DFT results

1. Ca₃GeN₃ [R-3, no. 148]: DFT-r2SCAN volume 16.1 A^3/atom
2. In₄CdSb₄Se [R3m, no. 160]: r2SCAN+rVV10 volume 33.5 A^3/atom
3. BaBS₃ [P1, no. 1]: r2SCAN+rVV10 volume 25.0 A^3/atom
4. Al₃Sr₃N₅ [P-1, no. 2]: DFT-r2SCAN volume 14.7 A^3/atom